Computed values

MgHg₂S₃ (P3m1) was studied in r2SCAN, where its energy of formation equals -0.7 eV/atom.
B8 AlAs was studied in PET-OMat-S (machine-learned potential), where its energy of formation equals -0.2 eV/atom. In experiments on AlAs (F-43m), the formation enthalpy is -29 kcal/mol, or -0.629 eV/atom.